Q: What does PBEsol give for Mn substituting for V (next to 3 Ge and 7 Si) in V2Mo2Ge3Si5 [Amm2] (1 in 6)?
A: The mean density of states in a window of roughly ±0.4 eV centred on EF is 0.339 states/eV per atom.